[transition-state theory on optB88-vdW//r²SCAN+rVV10 (no better than guessing on published processes)] bare Mo(110) vs. amorphous Si3N4 (4.3 nm⁻² NH2, 4.3 nm⁻² NH), initial uptake of Mo(CO)6 after the inhibitor pyrrole (100 Pa; a full layer wherever it stays), precursor pressure of 10 Pa (remark: r2SCAN+rVV10 missed its lab check on sticking probabilities; first steps on ideal surfaces, not a film's selectivity; one patch of a glass that a learned potential made; the slab has a lower form; this approach missed its lab check on selectivity; uptake on Mo(110) may be too low; uptake on Si3N4 is rough): base-10 logarithm of the uptake rate on Mo(110) relative to Si3N4 at 150 °C = -0.3, base-10 logarithm of the uptake rate on Mo(110) relative to Si3N4 at 250 °C = -0.9, base-10 logarithm of the uptake rate on Mo(110) relative to Si3N4 at 350 °C = -1.2